Q: What does r2SCAN+rVV10 with HSE06 band edges give for indium-site cerium in InAsSe3 in #36 (remark: further charges may be stable)?
A: The charge-state transition level (+/0) referenced to the VBM is 0.41 eV and the charge-state transition level (+/0) under the CBM is 0.81 eV.

Q: What does DFT-HSE06 give for a (100)-oriented surface of Bi2TiO5 in #62 (O-terminated, with O and Bi beneath, from the bulk band edges)?
A: The conduction band minimum below the vacuum level is 2.94 eV.

Task: estimate the DFT-HSE06 result for the oxygen-indium pair (O_As–In_Ga) in GaAs.
Answer: spin magnetic moment in the +1 charge state 0 μB and spin magnetic moment in the -1 charge state 0 μB

Task: estimate the DFT-HSE06 result for the (010) surface of Sm(NH2SO3)3·H2O in P-1 (ending in H over N, from the bulk band edges) (remark: 4f levels left out).
Answer: conduction band minimum below the vacuum level 1.01 eV